Computed values

Task: estimate the r2SCAN result for Fr3As2Cl9 [Pnma].
Answer: net spin moment 0.00 μB per atom

Q: What does HSE06 give for Ag2Ga2Al7BS16 [C2]?
A: The net spin moment is 0.00 μB per atom.